Simulation summary

Calculations on a coherent epitaxial Mo film on Zn(0001) with RPBE (remark: the same calculation in r2SCAN+rVV10 missed its lab check on wetting; a layer relaxed to another structure in this method) yield a layer-resolved formation energy per atom, ML 2, relative to unstrained bulk metal of 0.38 eV and a layer-resolved formation energy per atom, ML 3, relative to unstrained bulk metal of 0.49 eV.

Calculations on pseudomorphic Rh on bare cubic TaN(100) with RPBE (remark: the same calculation in r2SCAN+rVV10 missed its lab check on wetting; depends on the slab's thickness, as the crystal is unstable; includes a change of the substrate itself; a form with a torn or sheared substrate is lower; a soft, vacancy-free slab, unlike the real crystal; the slab's layers can slide, which moves energies by 0.2 eV) yield a layer-resolved formation energy per atom, ML 2, relative to unstrained bulk metal of 0.59 eV.

With RPBE, we obtain for a coherent epitaxial Ti film on Pd(100) (remark: the same calculation in r2SCAN+rVV10 missed its lab check on wetting; the slab's magnetism may be an artefact) a layer-resolved formation energy per atom, ML 2, relative to unstrained bulk metal of -0.33 eV.

Calculations on a coherent epitaxial Fe film on Pd(100) with RPBE (remark: the same calculation in r2SCAN+rVV10 missed its lab check on wetting; the slab's magnetism may be an artefact) yield a layer-resolved formation energy per atom, ML 2, relative to unstrained bulk metal of 0.02 eV, a layer-resolved formation energy per atom, ML 3, relative to unstrained bulk metal of -0.04 eV and an energy change per atom on swapping the first monolayer with the substrate's outermost layer of -0.84 eV.

Calculations on a pseudomorphic Ir overlayer on clean ZrN(100) with r2SCAN+rVV10 (remark: this method missed its lab check on wetting; a stack has a lower form in a 2×2 cell) yield a layer-resolved formation energy per atom, ML 2, relative to unstrained bulk metal of 0.67 eV and a layer-resolved formation energy per atom, ML 3, relative to unstrained bulk metal of -0.16 eV.

With RPBE, we obtain for a coherent epitaxial Ni film on Au(110) (remark: the same calculation in r2SCAN+rVV10 missed its lab check on wetting; two layers have merged into one denser, buckled layer; includes a change of the substrate itself; a form with a torn or sheared substrate is lower) a layer-resolved formation energy per atom, ML 2, relative to unstrained bulk metal of 0.82 eV.

With RPBE, we obtain for a coherent epitaxial V film on Ir(100) (remark: the same calculation in r2SCAN+rVV10 missed its lab check on wetting; a layer relaxed to another structure in this method) a layer-resolved formation energy per atom, ML 2, relative to unstrained bulk metal of -0.06 eV and a layer-resolved formation energy per atom, ML 3, relative to unstrained bulk metal of 0.17 eV.

With rev-vdW-DF2, we obtain for a coherent epitaxial Cu film on Al(110) (remark: the same calculation in r2SCAN+rVV10 missed its lab check on wetting; two layers have merged into one denser, buckled layer; includes a change of the substrate itself) a layer-resolved formation energy per atom, ML 2, relative to unstrained bulk metal of 0.38 eV.

With RPBE, we obtain for a coherent epitaxial Ir film on Pd(110) (remark: the same calculation in r2SCAN+rVV10 missed its lab check on wetting; the slab's magnetism may be an artefact) a layer-resolved formation energy per atom, ML 2, relative to unstrained bulk metal of -0.24 eV.

With DFT (PBEsol), we obtain for pseudomorphic Cu on clean cubic TaN(100) (remark: the same calculation in r2SCAN+rVV10 missed its lab check on wetting; depends on the slab's thickness, as the crystal is unstable; a layer relaxed to another structure in this method; a form with a torn or sheared substrate is lower; a soft, vacancy-free slab, unlike the real crystal; the slab's layers can slide, which moves energies by 0.2 eV) a layer-resolved formation energy per atom, ML 2, relative to unstrained bulk metal of -0.29 eV.

Calculations on a coherent Ta film on TiN(111) whose next N plane is entirely O with RPBE (remark: the same calculation in r2SCAN+rVV10 missed its lab check on wetting; includes a change of the substrate itself; an idealized termination) yield a layer-resolved formation energy per atom, ML 2, relative to unstrained bulk metal of 0.05 eV and a layer-resolved formation energy per atom, ML 3, relative to unstrained bulk metal of 0.06 eV.

With RPBE, we obtain for pseudomorphic Pd on bare cubic TaN(100) (remark: the same calculation in r2SCAN+rVV10 missed its lab check on wetting; this method wrongly makes the bulk metal magnetic; depends on the slab's thickness, as the crystal is unstable; includes a change of the substrate itself; a form with a torn or sheared substrate is lower; a soft, vacancy-free slab, unlike the real crystal; the slab's layers can slide, which moves energies by 0.2 eV) a layer-resolved formation energy per atom, ML 2, relative to unstrained bulk metal of -0.08 eV.

Calculations on a coherent epitaxial Ti film on Fe(100) with rev-vdW-DF2 (remark: the same calculation in r2SCAN+rVV10 missed its lab check on wetting; the program warned about an electronic state) yield a layer-resolved formation energy per atom, ML 2, relative to unstrained bulk metal of 0.02 eV and a layer-resolved formation energy per atom, ML 3, relative to unstrained bulk metal of 0.08 eV.

With rev-vdW-DF2, we obtain for pseudomorphic Al on clean cubic TaN(100) (remark: the same calculation in r2SCAN+rVV10 missed its lab check on wetting; depends on the slab's thickness, as the crystal is unstable; includes a change of the substrate itself; a soft, vacancy-free slab, unlike the real crystal; the slab's layers can slide, which moves energies by 0.2 eV) a layer-resolved formation energy per atom, ML 2, relative to unstrained bulk metal of 0.16 eV.